Calculated properties

ScMoO4 in Pbcn | r²SCAN+U | maximum local moment m_max: 0.55 μB | μ_0M: 0.00 T | ferromagnetic stabilization energy relative to the lowest competing magnetic order: -1 meV per magnetic atom
Al3O3N in R-3m, (01-12) surface | r²SCAN (remark: may be polar) | specific surface energy: 2.0 J/m2
Ni2Pd6Te in Immm | r²SCAN | formation enthalpy: 0.0 eV per atom
GaTiSbO6 in Pbcn | r²SCAN+rVV10 | total magnetic moment per atom: 0.0 μB per atom
Li2SiO3 in C2/m, (10-1) surface | r²SCAN | valence band maximum below the vacuum level: 6.1 eV
BaMnO2 in Pnma | PBEsol+DMFT at 600 K, paramagnetic | largest DMFT instantaneous local moment m_inst along the spin quantisation axis: 4.75 μB | largest long-lived local moment of the paramagnet along a single axis from dynamical mean-field theory: 4.72 μB | DMFT band gap in the paramagnetic phase: 1.9 eV
YSbSe in P4/nmm, (001) surface | r²SCAN+D4 | specific surface energy: 0.7 J/m2
Ti2GeO5 in Imma | r²SCAN+U | total magnetic moment per atom: 0.0 μB per atom
VCo3 in Pm-3m | r²SCAN | shear modulus: 114 GPa | Young's modulus E: 293 GPa
TiCu3Si3 in Cmcm | r²SCAN | atomic volume: 13 Å³/atom
ScW2Re2C4 in P3m1, (01-11) surface | r²SCAN | specific surface energy: 2.9 J/m2
Ni2TeS2 in Pbcn | r²SCAN+rVV10 | atomic volume: 16 Å³/atom